DFT results

r²SCAN gives cubic cobalt aluminide (Pm-3m, cubic) (under a constant hydrostatic pressure of 4 GPa, in tension along [111], other stresses relaxed, stress and strain counted from the hydrostatic state) (remark: run without spin, though a magnetic state lies lower at the highest stress) a bond distance r_Co–Al (bond with the largest elongation, ε_tensile = 12.5%) of 2.730 Å, a bond distance r_Co–Al (bond with the largest elongation, ε_tensile = 15%) of 2.790 Å, a bond distance r_Co–Al (bond with the largest elongation, ε_tensile = 17.5%) of 2.851 Å, a bond distance r_Co–Al (bond with the largest elongation, ε_tensile = 20%) of 2.912 Å, a bond distance r_Co–Al (bond with the largest elongation, ε_tensile = 22.5%) of 2.972 Å and a bond distance r_Co–Al (bond with the largest elongation, ε_tensile = 25%) of 3.033 Å.